DFT results

Pd3Se2 (space group Cmcm) by r2SCAN -> mean atomic volume 17.2 A^3/atom